TlCl (Fm-3m), on the lattice of CsCl by PET-OMAD-S (machine-learned potential) → Hill shear modulus 2.10 GPa, E_Hill 5.55 GPa, C11 5.60 GPa, C12 4.81 GPa, C44 5.28 GPa, Poisson's ratio (Voigt–Reuss–Hill average) 0.318 [measured: unstrained TlCl (Pm-3m): shear modulus = 9 GPa, Young's modulus = 25 GPa, Poisson's ratio = 0.33]
tetragonal In2AlAs3 (I-4m2) by DFT (PBEsol) → Hill shear modulus 30.22 GPa, E_Hill 77.78 GPa, C11 108.3 GPa, C12 27.73 GPa, C13 47.42 GPa